Simulation summary

trigonal Cd6STe5 (P3m1, #156), substitutional Ag impurity at the Cd site (site 4 of 6), substitution level 1/18
functional: HSE
remark: doubtful: it includes the strain energy of another functional's geometry
substitution energy E_sub: 1.54 eV

γ-TaNO, substitutional Ge impurity at the Ta site (next to 3 N and 3 O), substitution level 1/12
functional: LDA
net spin magnetisation per cell: 1 Bohr magnetons
highest spin moment of any atom: 0.551 Bohr magnetons

tetragonal ZrRu2Si2 (zirconium ruthenium silicide) (I4/mmm, #139), (100) surface plane, t_film = 8.1 Å
functional: vdW-DF2
remark: doubtful: it includes the strain energy of another functional's geometry
E_surf: 1.83 J m⁻²

Ti-Ru-Rh-Zn compound TiRuRhZn, thin film exposing the (110) face, around 8 angstroms thick, outermost rhodium swapped out for palladium
functional: r²SCAN
WF: 4.50 eV

tetragonal Sr2Cs2PAs (P4mm, #99), neutral vacant Cs site (next to 1 P), 24-atom simulation cell
functional: GGA-PBEsol
remark: doubtful: the moment doesn't fit the electron count, so bands are partly filled on this k-mesh
net spin magnetisation per cell: 0.731 Bohr magnetons
highest spin moment of any atom: 0.082 Bohr magnetons

trigonal InBSb2 (P3m1, #156)
functional: MACE-MPA-0 (machine-learned potential)
lowest zone-center optical phonon frequency (negative if imaginary): 55.27 cm-1

Pb2Sn2SeTe3 (C2/m), (100) surface, 21.8 Å film
functional: BEEF-vdW
computed direct gap E_g,dir: 0.491 eV

Ag2AlBO4 (I-4), (100) surface, 12.0 Å film
functional: r²SCAN
IP: 5.59 eV

hexagonal Y4GaN3 (yttrium gallium nitride) (P6_3/mmc, #194), neutral Ga antisite on the Y site (6-fold site), 48-atom simulation cell
functional: r²SCAN
electronic DOS in a window of about ±0.4 eV centered on the Fermi energy: 0.246 states/eV per atom

orthorhombic Sc5PBiAs3 (Imm2, #44)
functional: r²SCAN
electronic DOS in a window of about ±0.4 eV centered on the Fermi energy: 0.164 states/eV per atom
ΔH_mix relative to Sc5PBi4 (Immm) and Sc5PAs4 (Immm): 27.87 meV/atom

monoclinic Ba2Sn3O8 (barium tin oxide) (C2/m, #12), (110) surface plane, t_film = 5.7 Å
functional: r²SCAN
E_surf: 0.87 J m⁻²

TaNbNiSi2 (Cm)
functional: BLYP
remark: doubtful: it includes the strain energy of another functional's geometry
ΔH_mix relative to Nb2NiSi2 (Immm) and Ta2NiSi2 (Immm): -1.155 meV/atom